Task: estimate the PBEsol result for Nb6SbAl in Pm-3 (on the lattice of Nb6WAl).
Answer: calculated E_gap 0.00 eV

Q: What does HSE06 give for InAl2N3 in Imm2 (-0.5% biaxial strain in the (010) plane)?
A: The calculated E_gap is 2.95 eV.